DFT results

According to DFT (LDA), tetragonal hafnium(IV) oxide(100) surface (5.3 Å thick layer) has a mean nearest-neighbour distance of 2.071 angstrom, a distance between the top and bottom atomic planes of the slab of 3.577 angstrom and a shortest interatomic distance of 2.020 angstrom.

At the DFT (PBE) level, MoGeSi(110) surface [I4mm, No. 107] (4.6 Å thick layer) shows a mean nearest-neighbour distance of 2.530 angstrom, a distance between the top and bottom atomic planes of the slab of 2.622 angstrom and a shortest interatomic distance of 2.474 angstrom.

According to DFT (r2SCAN), the (110) surface of Rb2NaCoF6 [Fm-3m] (6.1 Å film) has a mean nearest-neighbour distance of 2.114 angstrom, a distance between the top and bottom atomic planes of the slab of 5.373 angstrom and a shortest interatomic distance of 1.842 angstrom.

At the PBE+D3(BJ) level, an isolated sheet of TaAsBr [R3m, No. 160] (layer count 1) shows a mean nearest-neighbour distance of 2.610 angstrom, a geometric thickness (center to center of the outermost atoms) of 3.458 angstrom and an a-axis lattice constant of 3.454 angstrom.

At the DFT (r2SCAN) level, rutile magnesium difluoride(001) surface [P42/mnm, No. 136] (4.5 Å thick layer) shows a mean nearest-neighbour distance of 1.886 angstrom, a distance between the top and bottom atomic planes of the slab of 3.052 angstrom and a shortest interatomic distance of 1.868 angstrom.

At the PBE+D3(BJ) level, an isolated sheet of gallium monosulfide (GaS) [P-6m2, No. 187] (2-layer) shows a mean nearest-neighbour distance of 2.342 angstrom, a geometric thickness (center to center of the outermost atoms) of 12.34 angstrom and an average spacing between adjacent layers of 7.704 angstrom.

According to DFT (PBE), L12 PdFe3(111) surface (4.3 Å thick layer) has a mean nearest-neighbour distance of 2.478 angstrom, a distance between the top and bottom atomic planes of the slab of 2.482 angstrom and a shortest interatomic distance of 2.418 angstrom.

At the DFT (PBEsol) level, C11b AlCr2(110) surface (10.3 Å thick layer) (remark: doubtful) shows a mean nearest-neighbour distance of 2.358 angstrom, a distance between the top and bottom atomic planes of the slab of 8.697 angstrom and a shortest interatomic distance of 2.213 angstrom.

According to PBE+D3(BJ), an isolated sheet of silver(I) nitrite (AgNO2) [Imm2, No. 44] (layer count 1) has a mean nearest-neighbour distance of 1.474 angstrom, a geometric thickness (center to center of the outermost atoms) of 2.146 angstrom, an a-axis lattice constant of 3.207 angstrom and a lattice constant b of 4.921 angstrom.

At the DFT (PBE) level, orthorhombic calcium metastannate(001) surface (11.2 Å thick layer) shows a mean nearest-neighbour distance of 2.123 angstrom, a distance between the top and bottom atomic planes of the slab of 10.15 angstrom and a shortest interatomic distance of 1.980 angstrom.

At the PBE+D3(BJ) level, an isolated sheet of ScInTe3 [Cm, No. 8] (3-layer) shows a mean nearest-neighbour distance of 2.872 angstrom, a geometric thickness (center to center of the outermost atoms) of 26.92 angstrom and an average spacing between adjacent layers of 9.961 angstrom.

At the DFT (PBEsol) level, the (010) surface of SiGe2N4 [P21/m] (6.0 Å film) shows a mean nearest-neighbour distance of 1.737 angstrom, a distance between the top and bottom atomic planes of the slab of 5.128 angstrom and a shortest interatomic distance of 1.634 angstrom.

According to DFT (PBE), ordered Ga0.6Al0.4P0.4As0.6(100) surface [Imm2, No. 44] (8.0 Å thick layer) has a mean nearest-neighbour distance of 2.392 angstrom, a distance between the top and bottom atomic planes of the slab of 6.623 angstrom and a shortest interatomic distance of 2.342 angstrom.

At the DFT (LDA) level, Cu2Mn(0001) surface [P-3m1, No. 164] (18.7 Å thick layer) (remark: doubtful) shows a mean nearest-neighbour distance of 2.430 angstrom, a distance between the top and bottom atomic planes of the slab of 16.57 angstrom and a shortest interatomic distance of 2.430 angstrom.

According to PBE+D3(BJ), a sheet of 2H-LaBr2 [P63/mmc] (3 layers) has a mean nearest-neighbour distance of 3.035 angstrom, a geometric thickness (center to center of the outermost atoms) of 17.62 angstrom and an average spacing between adjacent layers of 6.885 angstrom.

At the r²SCAN+rVV10 level, an isolated sheet of dithallium oxide (Tl2O) [R-3m, No. 166] (2-layer) shows a mean nearest-neighbour distance of 2.523 angstrom, a geometric thickness (center to center of the outermost atoms) of 9.471 angstrom and an average spacing between adjacent layers of 6.435 angstrom.

According to DFT (PBE), the (001) surface of CsI3 [Pnma] (15.7 Å film) has a mean nearest-neighbour distance of 3.191 angstrom, a distance between the top and bottom atomic planes of the slab of 15.53 angstrom and a shortest interatomic distance of 2.852 angstrom.

At the DFT (PBE) level, β-AlGaO3(100) surface (11.8 Å thick layer) shows a mean nearest-neighbour distance of 1.862 angstrom, a distance between the top and bottom atomic planes of the slab of 9.950 angstrom and a shortest interatomic distance of 1.821 angstrom.

According to DFT (PBEsol), theta-aluminum(III) oxide(001) surface [C2/m, No. 12] (16.4 Å thick layer) has a mean nearest-neighbour distance of 1.774 angstrom, a distance between the top and bottom atomic planes of the slab of 15.36 angstrom and a shortest interatomic distance of 1.708 angstrom.

According to DFT (PBEsol), MoSi(001) surface [P213, No. 198] (7.3 Å thick layer) has a mean nearest-neighbour distance of 2.497 angstrom, a distance between the top and bottom atomic planes of the slab of 5.611 angstrom and a shortest interatomic distance of 2.461 angstrom.

According to PBE+D3(BJ), an isolated sheet of gamma-gallium monoselenide (layer count 1) has a mean nearest-neighbour distance of 2.463 angstrom, a geometric thickness (center to center of the outermost atoms) of 4.816 angstrom and an a-axis lattice constant of 3.771 angstrom.

At the DFT (PBE) level, η-Sn4Au(001) surface [Ccce, No. 68] (13.3 Å thick layer) shows a mean nearest-neighbour distance of 2.836 angstrom, a distance between the top and bottom atomic planes of the slab of 12.26 angstrom and a shortest interatomic distance of 2.754 angstrom.

At the DFT (LDA) level, W2TaTi(010) surface [Cmm2, No. 35] (4.5 Å thick layer) shows a mean nearest-neighbour distance of 2.604 angstrom, a distance between the top and bottom atomic planes of the slab of 2.272 angstrom and a shortest interatomic distance of 2.501 angstrom.

According to DFT (r2SCAN), AlGa2AsSb2(100) surface [Imm2, No. 44] (8.6 Å thick layer) has a mean nearest-neighbour distance of 2.549 angstrom, a distance between the top and bottom atomic planes of the slab of 7.023 angstrom and a shortest interatomic distance of 2.428 angstrom.

At the DFT (PBEsol) level, ordered Hf0.5Zr0.5(11-20) surface [P-6m2, No. 187] (9.5 Å thick layer) shows a mean nearest-neighbour distance of 3.008 angstrom, a distance between the top and bottom atomic planes of the slab of 7.689 angstrom and a shortest interatomic distance of 2.972 angstrom.

According to DFT (PBEsol), scheelite-type lutetium vanadate(001) surface (5.5 Å thick layer) has a mean nearest-neighbour distance of 1.794 angstrom, a distance between the top and bottom atomic planes of the slab of 4.516 angstrom and a shortest interatomic distance of 1.691 angstrom.

According to DFT (PBE), ordered In0.75Ga0.25N(010) surface [Cm, No. 8] (5.2 Å thick layer) has a mean nearest-neighbour distance of 2.022 angstrom, a distance between the top and bottom atomic planes of the slab of 3.773 angstrom and a shortest interatomic distance of 1.874 angstrom.

According to DFT (PBEsol), Mn2YGeC(100) surface [Cmcm, No. 63] (7.4 Å thick layer) has a mean nearest-neighbour distance of 2.051 angstrom, a distance between the top and bottom atomic planes of the slab of 5.758 angstrom and a shortest interatomic distance of 1.782 angstrom.

According to DFT (PBEsol), NiPtFe2(110) surface [Pmmm, No. 47] (8.5 Å thick layer) has a mean nearest-neighbour distance of 2.470 angstrom, a distance between the top and bottom atomic planes of the slab of 6.390 angstrom and a shortest interatomic distance of 2.420 angstrom.

According to PBE+D3(BJ), an isolated sheet of indium(II) selenide (InSe) [R3m, No. 160] (3-layer) has a mean nearest-neighbour distance of 2.656 angstrom, a geometric thickness (center to center of the outermost atoms) of 21.97 angstrom and an average spacing between adjacent layers of 8.299 angstrom.

At the DFT (PBEsol) level, ordered HgSe0.4Te0.6(11-20) surface [R3m, No. 160] (9.0 Å thick layer) shows a mean nearest-neighbour distance of 2.671 angstrom, a distance between the top and bottom atomic planes of the slab of 7.563 angstrom and a shortest interatomic distance of 2.594 angstrom.

According to DFT (PBEsol), ZnCu(11-20) surface [R-3m, No. 166] (5.3 Å thick layer) has a mean nearest-neighbour distance of 2.460 angstrom, a distance between the top and bottom atomic planes of the slab of 3.918 angstrom and a shortest interatomic distance of 2.417 angstrom.